| Crystal | Space group | System | Functional | Surface energy γ [J m-2] |
|---|---|---|---|---|
| Cd2Ge2As3N | C2 | (10-1) surface | DFT-r2SCAN | 0.63 |
| chalcopyrite BeSnAs₂ (001) surface | I-42d, #122 | - | r²SCAN+rVV10 | 1.08 |
| Y2Zn5Si | Cmcm | (010) surface | DFT-r2SCAN | 1.33 |
| Cu₃SnTe₄ (211) surface | I-42m, #121 | - | r²SCAN+rVV10 | 0.60 |